First-principles data

crystal, symmetry, system, method, remark, result
w-AlN, -, "Ce_Al center, neutral charge state, 1 unpaired electron, defect concentration 1 × 10²⁰ cm⁻³", r2SCAN + T-matrix and Boltzmann transport, this method missed its lab check; leaves out scattering by the defect's spin or reorientation, mean phonon-defect scattering rate τ⁻¹ at a frequency of 2 THz 11 ns⁻¹; mean phonon-defect scattering rate τ⁻¹ at a frequency of 3 THz 770 ns⁻¹; mean phonon-defect scattering rate τ⁻¹ at a frequency of 4 THz 160 ns⁻¹; mean phonon-defect scattering rate τ⁻¹ at a frequency of 6 THz 88 ns⁻¹; mean phonon-defect scattering rate τ⁻¹ at a frequency of 8 THz 110 ns⁻¹; mean phonon-defect scattering rate τ⁻¹ at a frequency of 12 THz 110 ns⁻¹
wurtzite GaN, "P6_3mc, hexagonal", "Re_Ga center, charge +3, spin 1/2, about Cs symmetry, nucleus: Re with 4 N at 1.86 to 1.88 Å, part of the defect and with the most spin", DD-PBE0 on HSE06 geometries, -, spin-up minus spin-down electron count in the atom's Voronoi cell 0.635 electrons
elementary step SiF3CH3* → CH3* + SiF3* on Ti5Si3(0001) with mixed Si/Ti termination, -, -, RPBE//rev-vdW-DF2, not checked against measurements; the program warned about an electronic state, reaction energy for separately adsorbed reactants and products -0.78 eV
gaseous Cu(acac)(PMe3), -, name: (acetylacetonato)(trimethylphosphine)copper, binary-encounter-Bethe (BEB) theory on G0W0 levels//ωB97X-D3(BJ), not checked against measurements, total electron impact ionisation cross-section at 8 eV 0.109 Å²; total electron impact ionisation cross-section at 10 eV 0.936 Å²; total electron impact ionisation cross-section at 12 eV 2.10 Å²; total electron impact ionisation cross-section at 15 eV 5.01 Å²; total electron impact ionisation cross-section at 20 eV 12.1 Å²; total electron impact ionisation cross-section at 30 eV 22.4 Å²
non-crystalline In-Ga oxide of metal composition In:Ga = 1:2, -, "Ga atom (bonded to 5 O; 2.70 Å from the defect) at an O vacancy holding two H (charge 0; as two H on metals; the missing O was bonded to 3 Ga; nearest metals Ga at 1.9 Å, Ga at 2.3 Å, Ga at 2.4 Å, Ga at 2.9 Å and Ga at 3.0 Å)", HSE06 on r2SCAN geometries, "such values missed their lab check; a learned potential made the glass; the sign means little, as η is near 1", ⁷¹Ga quadrupole coupling constant (C_Q) -12.5 MHz
the gas-phase protolysis Mo(NH2)Cl3 + NH3 → Mo(NH2)2Cl2 + HCl, -, -, ωB97X-D3(BJ), -, distance between the newly bonded Mo and N atoms in the first product 1.91 angstrom; Mayer bond index for the Mo-N bond formed in the first product 1.16; q_Hirshfeld(Mo) in product 1 0.69 e; length of the new hydrogen–chlorine bond in the second reaction product 1.28 angstrom; Mayer bond order of the new H-Cl bond in the second product 0.99
B4 ZnO, -, "Ag_Zn-Li_i associate, charge +1, spin 1/2, about Cs symmetry, nucleus: O with 3 Zn at 1.96 to 2.03 Å and 1 Ag at 2.04 Å, 2.04 Å from the atom with the most spin", HSE06, -, p-projected spin magnetization within the atom's PAW sphere 0.141 electrons
diamond cubic Si, "Fd-3m, cubic", "Te_Si-C_i associate, overall spin moment 1 μB when the defect charge is +1, 0 μB when it is 0", DD-r2SCAN, -, ε(0/+1) − E_v 0.60 eV; E_c − ε(0/+1) 0.55 eV
an adatom of Si on free-standing monolayer WSi2N4, -, -, HSE06, -, preferred charge state when the Fermi level lies at the middle of the band gap 0.00 e; largest stable q (signed) 1 e; smallest stable q (signed) -1 e
otherwise hydrogen-terminated Ge(001) 2x1 surface, -, "reaction Cl* + H* → HCl(g) (recombinative desorption) at facing atoms of two dimer rows (Ge-Cl and Ge-H), 2.56 nm² simulation cell", r2SCAN+rVV10, "not checked against measurements; a state with two lone dangling bonds may have a lower, spin-polarized form", reaction energy with products at infinite separation 2.39 eV
anatase TiO2(001) ALD starting surface with 4.7 terminal hydroxyls (OH) per nm², -, "reaction O-H* + O-Ti(OMe)3* → (O)2Ti(OMe)2* + MeOH (later ligand exchange; following O-H* + Ti(OMe)4 → O-Ti(OMe)3* + MeOH; the grafted Ti is bonded to one O and one OH of the surface), 1.28 nm² simulation cell", RPBE//r2SCAN+rVV10, r2SCAN+rVV10 missed its lab check on barriers; may be largely strain, E_act 1.00 eV; reverse activation barrier measured from the adsorbed final state 0.03 eV
V_O + H near the interface of a-HfO2 on a-Al2O3, -, at a depth of 5.5 Å in amorphous HfO2 from interface 1, HSE06, one site in one model; a metastable level; the passivant doesn't stay bonded at the defect; includes a wider rearrangement of the stack; its depth differs with its charge; this method missed its lab check, Fermi level above the amorphous HfO2 VBM at which charge states +2 and +1 have equal formation energy 2.14 eV
clean InN (10-10), -, "reaction Zn(C2H5)2(g) → ZnC2H5* + C2H5* (dissociative adsorption; ZnC2H5 goes to the N atom and C2H5 to the In atom) at two bonded surface atoms (bare In and bare N), 1.61 nm² simulation cell", RPBE//r2SCAN+rVV10, not checked against measurements, "reactant adsorption energy (negative if bound) -0.28 eV; reaction energy with the separated reactants as the zero of energy, to the product -1.46 eV"
clean W(110) surface, -, "band of the umbrella of CH3 bonded to Si and W (mixed with the antisymmetric deformation of CH3 bonded to Si and W; 2 modes per cell) at the reacting site after the step SiMe3(NMe2) → SiMe3* + NMe2*, slab model with a cell area of 1.1 nm²", r2SCAN+rVV10, such values missed their lab check in r2SCAN+rVV10; the product may have lower forms, ν̃_harm of the band's lowest-wavenumber component 1322 1/cm; ω_harm (highest mode of the band) 1340 1/cm
a-InGaZnO4 (cooling rate 270 K/ps), -, "O atom (bonded to 1 Ga and 2 Zn; 3.95 Å from the defect) at interstitial H (charge +1; as a hydroxyl; nearest metals Zn at 2.3 Å, Zn at 2.5 Å, Ga at 2.7 Å, Ga at 3.0 Å and In at 3.0 Å)", HSE06 on r2SCAN geometries, such values missed their lab check; a learned potential made the glass, ¹⁷O NMR quadrupolar coupling parameter C_Q 4.01 MHz
α-Al2O3, R-3c, "Hf on Al's site next to Zn on Al's site, charge +1, spin 1/2, about C1 symmetry, nucleus: O with 3 Al at 1.84 to 1.94 Å and 1 Zn at 1.91 Å, 3.08 Å from the atom with the most spin", r2SCAN on HSE06 geometries, "HSE06, which gave the structure, may spread the hole too far; in a test radical the isotropic part was over 25% off the all-electron value", ¹⁷O isotropic hyperfine coupling constant -5.79 MHz; ¹⁷O dipolar hyperfine coupling T (A∥ = a_iso + 2T) -9.62 MHz